Computed values

r²SCAN predicts that the C1 Hf5 N4 (100) surface [C2/m] (t$_{film}$ = 18.5 Å) has a surface energy of 2.6 J/m2.

PBEsol+DMFT predicts that substitutional Nb on the Ir site in intermetallic CrIr$_3$ [Pm$\bar{3}$m] (4.17% Nb doping) has a maximum dynamically screened moment of a d shell in the paramagnetic state of 1.082 μB and a largest equal-time local magnetic moment of any d shell of 2.279 μB.

HSE06 gives substitutional Se on the Br site (6-fold site) in ordered Rb$_{0.5}$Li$_{0.5}$Br [P4/nmm] (substitution level 1/16) a total spin moment per cell of 1 μB and a maximum spin magnetic moment on a single atom of 0.603 μB.

PBEsol gives a neutral Cl vacancy in a sheet of cobalt aluminum chloride CoAlCl$_6$ (32-atom supercell) a total spin moment per cell of 1 μB and a maximum spin magnetic moment on a single atom of 0.910 μB.

r²SCAN predicts that substitutional Sb on the Te site (site 4 of 6) in ordered Mg$_{0.25}$Cd$_{0.625}$Hg$_{0.125}$Te [Cm] (6.25% Sb doping) (remark: doubtful: the moment doesn't fit the electron count, so bands are partly filled on this k-mesh) has a total spin moment per cell of 0.778 μB and a maximum spin magnetic moment on a single atom of 0.198 μB.

r²SCAN predicts that the Li2 S4 Si1 Zn1 (100) surface [I$\bar{4}$] (t$_{film}$ = 5.5 Å) has an ionization energy of 6.1 eV.

AK13 predicts that substitutional Cd on the In site in Al5 As4 In1 P2 [Pm] (substitution level 1/4) (remark: doubtful: the moment doesn't fit the electron count, so bands are partly filled on this k-mesh) has a total spin moment per cell of 0.766 μB and a maximum spin magnetic moment on a single atom of 0.119 μB.

HISS predicts that a (100) film of Pd4Au4Bi (about 9 Å thick (on the ordered crystal's own axes)) has an electronic density of states near the Fermi level (within about 0.2 eV) of 0.368 states/eV per atom.